Simulation summary

1. intermetallic GaAl₇ (space group Cmmm), -1% [010] uniaxial strain: MACE-MPA-0 (machine-learned potential) strain energy 0.357 meV atom⁻¹, uniaxial stress (tension positive) -0.691 GPa